Zr2O3(CNO)2 in P-1 by r²SCAN+rVV10 -> lowest optical phonon frequency 68 cm-1, wavenumber of the highest vibrational mode at the Brillouin zone center with TO–LO splitting 2285 cm-1, total hyperbolic bandwidth 666 cm-1, lowest IR-active phonon frequency 73 cm-1
GeBrCl in Pnma, no. 62 by r²SCAN+rVV10 -> lowest optical phonon frequency 16 cm-1, wavenumber of the highest vibrational mode at the Brillouin zone center with TO–LO splitting 270 cm-1
thorutite (ThTi2O6) by r²SCAN+rVV10 -> lowest optical phonon frequency 115 cm-1, wavenumber of the highest vibrational mode at the Brillouin zone center with TO–LO splitting 822 cm-1, total hyperbolic bandwidth 442 cm-1
BaBeB2O5 in C2, no. 5 by r²SCAN+rVV10 -> lowest optical phonon frequency 109 cm-1, wavenumber of the highest vibrational mode at the Brillouin zone center with TO–LO splitting 1504 cm-1, total hyperbolic bandwidth 506 cm-1